Computed values

CaHfO₆PbTi in Pm / DFT (PBEsol) (remark: doubtful: the cell's symmetry or starting geometry may have kept it from a lower structure) / hole mass (harmonic mean over directions) 1.663 m_e
Co2Pd in I4/mcm / EAM (force field) / volume 13.6 Å³/atom